Computed values

Formula & Space group & Case & Theory & Remark & Result \\
\hline
AgHgInS3 & C2221 & - & r2SCAN+rVV10 & - & formation energy per atom -0.4 eV atom⁻¹ \\
Pt3SnS & No. 221 & - & HSE06 & - & calculated bandgap 0.0 eV \\
orthorhombic dicalcium stannide & - & - & r²SCAN & - & magnetic moment per atom 0.0 μ_B/atom \\
Li4Al3Ti3Nb5O25 & No. 8 & - & r²SCAN & without LO-TO splitting & highest phonon wavenumber at q = 0 (without LO–TO splitting) 1014 1/cm \\
Ag2NiGa2Te5 & C2 & - & r2SCANh & - & magnetic moment per atom 0.0 μ_B/atom \\
Ag2ZnGeTe4 & No. 82 & temperature: 300 & Boltzmann equation in the hybrid HSE06 & - & mean phonon thermal conductivity at room temperature from Boltzmann transport with the HSE06 hybrid functional 1.58 W m-1 K-1; lattice thermal conductivity along the least conductive direction at room temperature (BTE, HSE06) 1.56 W m-1 K-1; κ_L,max/κ_L,min at room temperature (HSE06, BTE) 1.03; mean relative phonon linewidth at room temperature (BTE, HSE06) 3.40 % \\
Rb2KBi2ScS6 & No. 164 & - & r2SCAN+rVV10 & - & cell volume per atom 26 Å³ per atom \\
triclinic ruthenium tetraphosphide (11-2) & - & - & r²SCAN & - & work function Φ 5.1 eV \\